[r2SCAN+rVV10] layered hexagonal AlN co-doped with 8.33 cat% Mg and 8.33 cat% Ti, held flat, clamped to the wurtzite phase's (0001) plane at -1% biaxial strain, one quasi-random Al40Mg4Ti4N48 cell: volume per cation site = 18.73 Å3, c/a = 1.430, average in-plane stress (positive = tensile, negative = compressive) = -38.6 GPa
[r2SCAN+rVV10] rock salt AlN with Be on 4.17% of the cation sites and Si on 4.17% of the cation sites, stress-free, one quasi-random Al44Be2Si2N48 cell: volume per cation site = 16.26 Å3
[r2SCAN+rVV10] layered hexagonal GaN co-doped with 8.33 cat% Zn and 8.33 cat% Hf, held flat, clamped to the wurtzite phase's (0001) plane at +2% biaxial strain, one quasi-random Ga40Zn4Hf4N48 cell: volume per cation site = 22.60 Å3, c/a = 1.473, average in-plane stress (positive = tensile, negative = compressive) = -7.6 GPa
[r2SCAN+rVV10] Hf0.5Zr0.5O2 in space group Pca2₁ (No. 29), (011) film at -1% biaxial strain, one quasi-random Hf16Zr16O64 cell, uniform polarization reversal with the polar and spacer layers swapping roles: volume per cation site at the transition state = 33.31 Å3, calculated band gap E_g (at the transition state) = 4.87 eV
[r2SCAN+rVV10] Sr-substituted polar orthorhombic HfO2 with Sr on 3.12% of cation sites, having compensating vacancies on 1.56% and uncompensated vacancies on 3.12% of its O sites, stress-free, one quasi-random Hf31SrO61 cell, lowest unconstrained path found for polarization reversal in 32 formula units (remark: the saddle is unconfirmed): volume per cation site at the transition state = 33.33 Å3, calculated band gap E_g (at the transition state) = 1.61 eV
[r2SCAN+rVV10] wurtzite AlN alloyed with Ca and Zr at 16.7% and 16.7% of the cation sites, respectively, (0001) film at +3% biaxial strain, one quasi-random Al32Ca8Zr8N48 cell, uniform polarization reversal through the layered hexagonal structure: volume per cation site at the transition state = 22.72 Å3, c/a ratio at the transition state = 1.329, calculated band gap E_g (at the transition state) = 0.94 eV
[r2SCAN+rVV10] non-polar orthorhombic (Pbcn) HfO2 with N on 3.12% of the anion sites and H on 3.12% of the anion sites, stress-free, Hf32O60N2H2 cell: volume per cation site = 36.47 Å3
[r2SCAN+rVV10] polar Pca2₁ phase of Hf0.5Zr0.5O2 with 3.12 cat.% Ba and 3.12 cat.% W, stress-free, one quasi-random Hf15Zr15BaWO64 cell, uniform polarization reversal with oxygen crossing the cation planes, through Pbcm: volume per cation site at the transition state = 33.27 Å3, calculated band gap E_g (at the transition state) = 2.60 eV
[r2SCAN+rVV10] polar orthorhombic (Pca21) Hf0.5Zr0.5O2 with Ba on 3.12% of the cation sites and compensating vacancies on 1.56% of the O sites, clamped to the polar phase's (111) plane at -2% biaxial strain, in its own lowest orientation, one quasi-random Zr16Hf15BaO63 cell: volume per cation site = 33.01 Å3, average in-plane stress (positive = tensile, negative = compressive) = -8.3 GPa
[r2SCAN+rVV10] polar orthorhombic (Pca21) Hf0.5Zr0.5O2 with Sr on 3.12% of the cation sites and compensating vacancies on 1.56% of the O sites, (111) film at +2% biaxial strain, one quasi-random Zr16Hf15SrO63 cell, uniform polarization reversal with the polar and spacer layers swapping roles (remark: another path to the same state is lower): volume per cation site at the transition state = 35.90 Å3, calculated band gap E_g (at the transition state) = 4.17 eV
[r2SCAN+rVV10] N-doped m-HfO2 (P21/c), 3.12% of anion sites substituted, with 1.56% compensating O vacancies, clamped to the polar phase's (001) plane at 0% biaxial strain, in its own lowest orientation, Hf32O61N2 cell: volume per cation site = 34.12 Å3, average in-plane stress (positive = tensile, negative = compressive) = -1.0 GPa
[r2SCAN+rVV10] polar orthorhombic (Pca21) HfO2 with Nd on 6.25% of the cation sites and compensating vacancies on 1.56% of the O sites, (001) film at -2% biaxial strain, one quasi-random Hf30Nd2O63 cell, uniform polarization reversal with oxygen crossing the cation planes, through Pbcm (remark: 4f levels left out): volume per cation site at the transition state = 32.59 Å3, calculated band gap E_g (at the transition state) = 3.82 eV
[r2SCAN+rVV10] polar Pca2₁ phase of Hf0.5Zr0.5O2 with 3.12 cat.% Ba and 6.25 cat.% Ta, stress-free, one quasi-random Zr15Hf14Ta2BaO64 cell, uniform polarization reversal with oxygen crossing the cation planes, through Pbcm: volume per cation site at the transition state = 33.23 Å3, calculated band gap E_g (at the transition state) = 3.93 eV
[r2SCAN+rVV10] layered hexagonal (held flat) ZnS with Cd on 8.33% of the cation sites, stress-free, one quasi-random Zn44Cd4S48 cell: volume per cation site = 39.77 Å3, c/a = 1.466
[r2SCAN+rVV10] polar Pca2₁ phase of HfO2 with 3.12 cat.% La and 3.12 cat.% P, stress-free, one quasi-random Hf30LaPO64 cell, uniform polarization reversal with oxygen crossing the cation planes, through Pbcm: volume per cation site at the transition state = 33.05 Å3, calculated band gap E_g (at the transition state) = 4.59 eV
[r2SCAN+rVV10] wurtzite GaN alloyed with Ca and Hf at 8.33% and 8.33% of the cation sites, respectively, (0001) film at +2% biaxial strain, one quasi-random Ga40Ca4Hf4N48 cell, uniform polarization reversal through the layered hexagonal structure: volume per cation site at the transition state = 23.10 Å3, c/a ratio at the transition state = 1.448, calculated band gap E_g (at the transition state) = 1.74 eV
[r2SCAN+rVV10] silicon-doped wurtzite Zn0.67Mg0.33O (2.08% of the cation sites) with 2.08% compensating cation vacancies, stress-free, one quasi-random Zn30Mg16SiO48 cell: volume per cation site = 23.35 Å3, c/a = 1.589, average internal parameter u = 0.3834
[r2SCAN+rVV10] polar orthorhombic (Pca21) ZrO2 with Be on 3.12% of the cation sites and compensating vacancies on 1.56% of the O sites, (111) film at 0% biaxial strain, one quasi-random Zr31BeO63 cell, lowest unconstrained path found for polarization reversal in 32 formula units: volume per cation site at the transition state = 33.84 Å3, calculated band gap E_g (at the transition state) = 4.43 eV
[r2SCAN+rVV10] wurtzite GaN alloyed with Mg and Ti at 8.33% and 8.33% of the cation sites, respectively, (0001) film at 0% biaxial strain, one quasi-random Ga40Mg4Ti4N48 cell, lowest unconstrained path found for polarization reversal in 48 formula units: volume per cation site at the transition state = 23.37 Å3, c/a ratio at the transition state = 1.641, calculated band gap E_g (at the transition state) = 2.11 eV
[r2SCAN+rVV10] antipolar orthorhombic (Pbca) ZrO2 doped with 12.5 cat.% La, charge-compensated by oxygen vacancies on 3.12% of the O sites, clamped to the polar phase's (111) plane at 0% biaxial strain, in its own lowest orientation, one quasi-random Zr28La4O62 cell: volume per cation site = 35.04 Å3, average in-plane stress (positive = tensile, negative = compressive) = 0.1 GPa
[r2SCAN+rVV10] cubic rocksalt (B1) AlN with magnesium and germanium substituting 12.5% and 12.5% of the cations, respectively, stress-free, one quasi-random Al36Mg6Ge6N48 cell: volume per cation site = 17.00 Å3
[r2SCAN+rVV10] polar Pca2₁ phase of ZrO2 with 3.12 cat.% Ge and 3.12 cat.% Ti, stress-free, one quasi-random Zr30GeTiO64 cell, uniform polarization reversal through the tetragonal structure: volume per cation site at the transition state = 33.91 Å3, calculated band gap E_g (at the transition state) = 3.62 eV
[r2SCAN+rVV10] polar Pca2₁ phase of Hf0.5Zr0.5O2 with 12.5 cat.% La and 6.25 cat.% W, stress-free, one quasi-random Hf13Zr13La4W2O64 cell, uniform polarization reversal with oxygen crossing the cation planes, through Pbcm: volume per cation site at the transition state = 34.30 Å3, calculated band gap E_g (at the transition state) = 2.49 eV
[r2SCAN+rVV10] Ge-doped Pbcn Hf0.75Zr0.25O2 (6.25 cat.% Ge), stress-free, one quasi-random Hf23Zr7Ge2O64 cell: volume per cation site = 35.72 Å3
[r2SCAN+rVV10] polar Pca2₁ phase of Hf0.5Zr0.5O2 with 3.12 cat.% Mg and 3.12 cat.% W, stress-free, one quasi-random Hf15Zr15MgWO64 cell, uniform polarization reversal with oxygen crossing the cation planes, through Pbcm: volume per cation site at the transition state = 32.56 Å3, calculated band gap E_g (at the transition state) = 2.72 eV
[r2SCAN+rVV10] polar Pca2₁ phase of ZrO2 with 6.25 cat.% Mg and 6.25 cat.% W, stress-free, one quasi-random Zr28Mg2W2O64 cell, uniform polarization reversal through the tetragonal structure: volume per cation site at the transition state = 33.74 Å3, calculated band gap E_g (at the transition state) = 3.22 eV
[r2SCAN+rVV10] Al,V co-doped antipolar orthorhombic Pbca ZrO2 with 3.12% Al and 3.12% V on the cation sites, stress-free, one quasi-random Zr30AlVO64 cell: volume per cation site = 33.22 Å3
[r2SCAN+rVV10] antipolar orthorhombic (Pbca) Hf0.5Zr0.5O2 doped with 6.25 cat.% Gd, charge-compensated by oxygen vacancies on 1.56% of the O sites, clamped to the polar phase's (001) plane at +2% biaxial strain, in its own lowest orientation, one quasi-random Hf15Zr15Gd2O63 cell: volume per cation site = 34.35 Å3, average in-plane stress (positive = tensile, negative = compressive) = 6.7 GPa
[r2SCAN+rVV10] oxygen-deficient ZrO2 in the antipolar Pbca phase, with 3.12% of oxygen sites empty and no charge compensation, clamped to the polar phase's (111) plane at +2% biaxial strain, in its own lowest orientation, Zr32O62 cell: volume per cation site = 34.42 Å3, average in-plane stress (positive = tensile, negative = compressive) = 7.8 GPa
[r2SCAN+rVV10] polar orthorhombic (Pca21) HfO2 with Ho on 6.25% of the cation sites and compensating vacancies on 1.56% of the O sites, stress-free, one quasi-random Hf30Ho2O63 cell, uniform polarization reversal with oxygen crossing the cation planes, through Pbcm (remark: 4f levels left out): volume per cation site at the transition state = 32.75 Å3, calculated band gap E_g (at the transition state) = 3.74 eV
[r2SCAN+rVV10] cubic rocksalt (B1) GaN with zinc and germanium substituting 8.33% and 8.33% of the cations, respectively, stress-free, one quasi-random Ga40Zn4Ge4N48 cell: volume per cation site = 18.72 Å3
[r2SCAN+rVV10] antipolar orthorhombic (Pbca) HfO2 doped with 6.25 cat.% Y, charge-compensated by oxygen vacancies on 1.56% of the O sites, clamped to the polar phase's (001) plane at -1% biaxial strain, in its own lowest orientation, one quasi-random Hf30Y2O63 cell: volume per cation site = 32.98 Å3, average in-plane stress (positive = tensile, negative = compressive) = -3.8 GPa